First-principles data

Within HSE06, a tin substitutional on bismuth in YBiO3 in No. 161 is found to have a transition level above valence band (+1/-1) of 2.38 eV and a transition level below conduction band (+1/-1) of 1.93 eV.